Simulation summary

formula & system & method & remark & segregation energy from the ninth atomic layer to the third atomic layer (under a dimer row) (negative if favourable) [eV] \\
\hline
otherwise bare Si(001)-2×1 surface with a full top layer of Sb atoms & neutral P atom on Si's site, 2.36 nm² cell & RPBE//r2SCAN+rVV10 & r2SCAN+rVV10 missed its lab check; includes a rearrangement of the surface & -0.11 \\